## ScGeSb₃Te₇ (P3m1), bromine at the tellurium position (Br_Te) (site 6 of 7), 1 in 28
HSE06 results
remark: doubtful: it includes the strain energy of another functional's geometry
substitution energy: 0.17 eV

## chalcopyrite-type ZnSnSb₂, aluminum at the tin position (Al_Sn), 1 in 8
MACE-MPA-0 (machine-learned potential) results
substitution energy: -0.21 eV

## FeSi-type RuSi (P2₁3), lutetium at the ruthenium position (Lu_Ru), 1 in 16
HSE06 results
substitution energy: 2.14 eV

## D024 ZrPt₃, tantalum at the zirconium position (Ta_Zr) (site 2 of 2), 1 in 8
r2SCAN results
substitution energy: 1.86 eV

## Sc₄CuC₂Sb (P6̄m2), tin at the antimony position (Sn_Sb), 1 in 4
r2SCAN+rVV10 results
remark: doubtful: the cells may differ in a second way, such as a distortion that only some of them made, so their differences needn't come from the stated change
substitution energy: 0.19 eV

## CaHf₃N₄ (calcium hafnium nitride) (P6₃/mmc), niobium at the calcium position (Nb_Ca), 1 in 6
PET-MAD-S 1.6 (machine-learned potential) results
substitution energy: 1.69 eV

## Ti2Sn3Se10 (P-1), Sb substituting for Sn (site 2 of 2), 1 in 6
rVV10 results
substitution energy: 0.19 eV

## Sr₂HfTiO₆ (strontium hafnium titanium oxide) (C2/m), indium at the titanium position (In_Ti), 1 in 4
HSE06 results
substitution energy: 8.34 eV

## chalcopyrite AgInSe2 (I-42d), Bi substituting for Ag, 1 in 8
HSE06 results
remark: doubtful: it includes the strain energy of another functional's geometry
substitution energy: 2.74 eV

## LiZr₃ intermetallic (I4/mmm), tungsten at the lithium position (W_Li), 1 in 8
SevenNet-l3i5 (machine-learned potential) results
substitution energy: 0.59 eV

## Ag₂Al₂Se₃Te (C2), antimony at the tellurium position (Sb_Te), 1 in 4
HSE06 results
substitution energy: 1.71 eV

## chalcopyrite CdSiP₂, sodium at the cadmium position (Na_Cd), 1 in 8
WC results
remark: doubtful: it includes the strain energy of another functional's geometry
substitution energy: 1.10 eV

## Hf2TlC (P63/mmc), N substituting for C, 1 in 8
PET-MAD-S 1.6 (machine-learned potential) results
substitution energy: -1.42 eV

## BaV3O8 (P21/m), N substituting for O (site 3 of 6), 1 in 32
PBEsol results
substitution energy: 3.23 eV

## MoPtNi₄ intermetallic (F4̄3m), zinc at the nickel position (Zn_Ni), 1 in 16
LDA results
remark: doubtful: it includes the strain energy of another functional's geometry
substitution energy: 0.03 eV

## Ag₂Ga₂Se₃Te (C2), tin at the gallium position (Sn_Ga), 1 in 8
PET-MAD-S 1.6 (machine-learned potential) results
substitution energy: 1.20 eV

## alpha-Mg₂C₃, rhenium at the magnesium position (Re_Mg), 1 in 16
HSE06 results
remark: doubtful: it includes the strain energy of another functional's geometry
substitution energy: 4.30 eV

## Sn₃Ge₅SeTe₇ (P1), antimony at the tellurium position (Sb_Te) (site 2 of 7), 1 in 14
PET-OMAD-S (machine-learned potential) results
substitution energy: 0.53 eV

## Ca₅GaGe₂ (calcium gallium germanide) (I4/mcm), silicon at the germanium position (Si_Ge), 1 in 8
HSE06 results
remark: doubtful: it includes the strain energy of another functional's geometry
substitution energy: 0.38 eV

## chalcopyrite MgSiP₂ (I4̄2d), ruthenium at the magnesium position (Ru_Mg), 1 in 10
r2SCAN+rVV10 results
remark: doubtful: it includes the strain energy of another functional's geometry
substitution energy: 2.40 eV

## Hf₃Ta₄NbC₈ (hafnium tantalum niobium carbide) (Cm), phosphorus at the carbon position (P_C) (site 2 of 8), 1 in 24
SevenNet-0 (machine-learned potential) results
substitution energy: 0.40 eV

## β-MoB2 (R-3m), Mn substituting for Mo, 1 in 8
r2SCAN+rVV10 results
remark: doubtful: a missing or small moment may come from starting with too little spin, or none
substitution energy: 1.18 eV

## HfSeTe (P3m1), arsenic at the selenium position (As_Se) (site 1 of 4), 1 in 16
r2SCAN+D3(BJ) results
substitution energy: 2.03 eV

## Zr₂Ti₂GeSi (P4mm), indium at the silicon position (In_Si), 1 in 4
SOGGA results
substitution energy: 2.35 eV

## orthorhombic ZnSiN2 (Pna21), Au substituting for Si, 1 in 8
r2SCAN+rVV10 results
substitution energy: 9.93 eV

## cotunnite HfO2 (Pnma), Mg substituting for Hf, 1 in 8
HSE06 results
remark: doubtful: it includes the strain energy of another functional's geometry
substitution energy: 8.16 eV

## In₄Ga₃AlSe₈ (indium gallium aluminum selenide) (P4̄2m), cadmium at the indium position (Cd_In), 1 in 8
HSE06 results
remark: doubtful: it includes the strain energy of another functional's geometry
substitution energy: 0.49 eV

## InGaNAs (Cm), phosphorus at the nitrogen position (P_N) (next to 1 Ga and 3 In), 1 in 8
r2SCAN+rVV10 results
substitution energy: -0.26 eV

## ScZr₂P (scandium zirconium phosphide) (Cmcm), antimony at the phosphorus position (Sb_P), 1 in 6
PET-MAD-S 1.6 (machine-learned potential) results
substitution energy: 1.68 eV

## ordered Hg₀.₅Zn₀.₅Te (P1), cadmium at the zinc position (Cd_Zn) (site 1 of 3), 1 in 6
LDA results
remark: doubtful: it includes the strain energy of another functional's geometry
substitution energy: -0.03 eV

## Pb3SnS4 (P21/m), Sb substituting for Pb (site 2 of 3), 1 in 12
HSE06 results
substitution energy: 1.51 eV

## Ba₃MoO₆ (barium molybdenum oxide) (R3̄), sulfur at the oxygen position (S_O) (site 1 of 2), 1 in 24
r2SCAN+D3(BJ)-ATM results
substitution energy: 2.31 eV